crystal & space group & system & functional & remark & result \\
\hline
monoclinic ZrO$_{2}$(-111) bearing 2.3 terminal OH, 2.3 bridging OH and 2.3 H$_{2}$O per nm² (hydroxylated) & - & reaction O-H* + WF6 → O-WF5* + HF (first ligand exchange), calculated in a cell of 1.33 square nanometers & rev-vdW-DF2//r2SCAN+rVV10 & r2SCAN+rVV10 missed its lab check on barriers; a higher saddle may lie on the way; the saddle covers only a later part of the step & ΔE‡ relative to the adsorbed reactants 0.50 eV; E$_{TS}$ relative to the separated reactants -0.87 eV; overall barrier for reaction and desorption, taken as the largest uphill energy difference from any earlier to any later state 0.55 eV \\
CH2CHCH2 adsorbed on Ni-terminated δ-Ni2Si(100) (axes b < a < c) precovered with 5.7 SiCl per nm² & - & 1.05 nm² cell & RPBE//rev-vdW-DF2 & the same calculation in rev-vdW-DF2 missed its lab check on clean surfaces; the layer rearranges into a higher form than its reference, and a lower one may exist & formation energy ΔE$_{f}$ with respect to gaseous CH$_{4}$ and H$_{2}$ 3.62 eV; ΔE$_{ads}$ relative to the clean surface (positive = weaker adsorption) 0.69 eV \\
amorphous indium gallium zinc oxide with an atomic ratio of In:Ga:Zn = 1:2:1 & - & Ga atom (neighbours O at 1.86, 1.90 and 1.93 Å; H at 1.54 Å; nearest metal Ga at 3.21 Å; 1.54 Å from the defect) at interstitial H (charge -1; as H on metal; nearest metals Ga at 1.5 Å, Ga at 2.6 Å, Ga at 2.8 Å, Ga at 3.4 Å and Zn at 3.4 Å) & LAK on r2SCAN geometries & such values missed their lab check; a learned potential made the glass; usually not the lowest form at this charge; includes a lasting rearrangement of the glass & ⁷¹Ga quadrupolar coupling constant C_Q -28.4 MHz; electric-field-gradient (EFG) asymmetry η 0.35 \\
borophosphosilicate glass with three B and two P to 14 Si (modelled as Si28B6P4O75) & - & reaction Si-O + HBr → Si-Br + H-O of one molecule with one Si-O bond, at one 1.61 Å bond picked as typical, with the attacked Si bonded to 4 O, and the leaving O to 2 Si at an angle of 150° to the bond & r2SCAN+rVV10 & the glass is a bond-switching model; rough, as the saddle's unstable mode wasn't resolved & ZPE correction to the barrier measured from the separated reactants (free gas and empty glass) 0.12 eV \\
rutile TiO2 with 1 Y for Ti and 1 P for Ti in 16 formula units & - & lowest arrangement found, stress-free, space group P1, the ideal rutile cell's axes a ≤ b, single domain at 0 K and fixed strain & r2SCAN+rVV10 with PBEsol's Born charges and ε∞ & this method missed its lab check; the rutile cell can't hold a distortion that may lower it; the cell is polar, so this may be a frozen ferroelectric's response; undoped rutile TiO2 comes out much too soft & Tr(ε$_{static}$)/3 154; static dielectric constant along a 124; static ε$_{r}$ along b 130; static permittivity ε$_{c}$ 209 \\
three-coordinated Si defect (2 × Si, 1 × O neighbors) near the interface of Si(001) with HfO$_{2}$ & - & 0.6 Å into the Si from interface 2, the lower (001) face of Si against HfO2, total charge 0, reaction: among the atoms of Si-F + H2O, a step that breaks Si-F, Hf-O, O-Hf, Hf-O and O-H and forms Si-O, O-Hf, O-H, Hf-F and Hf-O & HISS & one path at one site in one model; an end point may not be fully relaxed; the path dips below its end; the products have a lower arrangement; not checked against measurements & reaction energy ΔE$_{r}$ (E$_{FS}$ − E$_{IS}$) 1.35 eV \\
amorphous In-Zn oxide (In:Zn = 5:1) & - & O atom (neighbours In at 2.11 Å (which has 5 O), In at 2.12 Å (6 O), In at 2.13 Å (4 O); 2.41 Å from the defect) at an O vacancy (charge +2; the missing O was bonded to 4 In; nearest metals In at 2.4 Å, In at 2.4 Å, In at 2.6 Å, In at 2.7 Å and In at 3.6 Å) & r2SCAN ΔSCF & not checked against measurements; a learned potential made the glass; without the cell's charged background, about 0.2 eV higher per unit of positive charge & O 1s BE shift vs. mean O BE of the defect-free film 0.29 eV \\
substitutional La on the Si site in an a-HfO$_{2}$/a-SiO$_{2}$ stack between TiN(001) electrodes with an excess of 1.7 O per nm² & - & 3.5 Å from the electrode's outer plane at interface 2 (with the amorphous SiO2), in the amorphous SiO2, at a site bonded to 4 O, 8.6×10¹³ per cm² & GGA-PBEsol & one site in one model; the defect moves or rebonds away from this site; includes another atom's leaving its site & number of electrons donated to the metal gate by the defect, Bader partitioning -0.34; q$_{B}$(La), the net Bader charge 2.14 e \\
HfZrO4 & Pc & Mg on Hf's site next to a vacancy of O, polar orthorhombic phase, Hf and Zr in alternate (001) planes, charge -1, spin 1/2, on the O site with 2 Hf and 1 Zr at a mean 2.11 Å, about C1 symmetry, nucleus: Zr with 6 O at 2.02 to 2.23 Å, with the most spin & HSE06 hybrid DFT & - & e²qQ/h (⁹¹Zr) -59.2 MHz; EFG asymmetry (V$_{xx}$ − V$_{yy}$)/V$_{zz}$ 0.28; spin-up minus spin-down electron count in the atom's Voronoi cell 0.294 electrons; atomic s spin population ρ$_{s}$ (PAW sphere) 0.029 electrons; l = 1 component of the spin population in the atom's PAW sphere 0.006 electrons; integrated d spin density inside the atomic PAW sphere 0.124 electrons \\
bare tungsten (110) substrate & - & band of the rock of CH3 bonded to C (4 modes per cell) at the reacting site after the step Ru(dmbd)(CO)3 → Ru(dmbd)(CO)2* + CO* (dmbd = 2,3-dimethylbutadiene), cell covering 1.1 square nanometres & rev-vdW-DF2 & such values missed their lab check in r2SCAN+rVV10; the product may have lower forms & intensity-weighted average harmonic wavenumber 994 cm^-1 \\
HCl adsorbed on Al/Co-terminated CoAl(110) precovered with 7.7 Cl per nm² & - & 0.91 nm² cell & optB88-vdW//rev-vdW-DF2 & the same calculation in rev-vdW-DF2 missed its lab check on clean surfaces & adsorbate binding energy (negative = attractive) -0.26 eV; ΔE$_{ads}$ relative to the clean surface (positive = weaker adsorption) 0.02 eV \\
sapphire (aluminium oxide) & - & Sc$_\text{Al}$ defect, charge -1, spin 1/2, about C1 symmetry, nucleus: O with 3 Al at 1.81 to 1.95 Å and 1 Sc at 2.19 Å, 2.19 Å from the atom with the most spin, the 2nd highest in isotropic coupling's size of 3 such & HSE06 hybrid DFT & - & isotropic ¹⁷O hyperfine constant A$_{iso}$ -7.13 MHz; ¹⁷O anisotropic HFCC A$_{aniso}$ (A∥ = A$_{iso}$ + 2A_aniso) -1.69 MHz; nuclear quadrupole coupling constant of ¹⁷O 2.93 MHz; EFG asymmetry (V$_{xx}$ − V$_{yy}$)/V$_{zz}$ 0.73; spin-up minus spin-down electron count in the atom's Voronoi cell 0.021 electrons; atomic s spin population ρ$_{s}$ (PAW sphere) 0.001 electrons \\